{"formula": "Rb2NbO3F", "sg": "I4mm", "xc": "DFT-r2SCAN", "remark": "doubtful", "effective mass of electrons [mₑ]": 0.46}
{"formula": "Bi3GaHf2", "sg": "P-4m2, no. 115", "case": "-4.5% biaxial strain in the (001) plane", "xc": "DFT-PBEsol", "calculated band gap [eV]": 0.00}